IrPt8 intermetallic in #139, (001) surface, 5.8-Å-thick slab / r2SCAN+SOC (remark: doubtful: it includes the strain energy of another functional's geometry) / surface formation energy: 2.11 J/m²
TiNb2Mo3 intermetallic in #123, (110) surface, 9.0-Å-thick slab / HSE03 (remark: doubtful: it includes the strain energy of another functional's geometry) / surface formation energy: 2.57 J/m²